Simulation summary

Ba3Sc2Bi4 intermetallic (space group C2/m, no. 12) by DFT-PBEsol → calculated direct band gap 0.330 eV